- wurtzite AlN (P6$_3$mc, no. 186), Ge-on-Al substitution, charge +1, no free-carrier scattering, 1e20 defects/cm³: HSE06 (partly with r2SCAN force constants) + T-matrix and Boltzmann transport (remark: the same calculation in r2SCAN missed its lab check on dopants that give free carriers; the defect's scattering is probably a little low) κ$_L$ (⊥ c, 300 K) 192 W/(m·K), c-axis lattice thermal conductivity κ$_L$ at 300 K 186 W/(m·K)
- alpha-Al$_2$O$_3$, N-on-O substitution, neutral, 1 unpaired electron, 1e20 defects/cm³: PBEsol (partly with r2SCAN force constants) + T-matrix and Boltzmann transport (remark: the same calculation in r2SCAN missed its lab check; leaves out scattering by the defect's spin or reorientation) κ$_L$ (⊥ c, 300 K) 35.1 W/(m·K), c-axis lattice thermal conductivity κ$_L$ at 300 K 35.8 W/(m·K)
- B4 ZnO, As-on-O substitution, charge -1, no free-carrier scattering, 1e20 defects/cm³: HSE06 (partly with r2SCAN force constants) + T-matrix and Boltzmann transport (remark: the same calculation in r2SCAN missed its lab check on dopants that give free carriers; the defect's scattering is probably a little low) κ$_L$ (⊥ c, 300 K) 30.2 W/(m·K), c-axis lattice thermal conductivity κ$_L$ at 300 K 32.2 W/(m·K)
- diamond cubic Si, substitutional Er atom, charge -1, Er relaxed off the site, no free-carrier scattering: r2SCAN + T-matrix and Boltzmann transport (remark: this method missed its lab check on dopants that give free carriers; rough, as it's largely extrapolated to long waves; rough, as an atom is too loosely held to be harmonic) lattice thermal conductivity (LTC) with 1 × 10^21 defects/cm^3 at T = 300 K 8.16 W/(m·K)